## Lu3S4 [C2/m]
r2SCAN results
volume: 22.5 Å³/atom

## BaSrCa2Sb2O [I4mm]
r2SCAN results
volume: 29.4 Å³/atom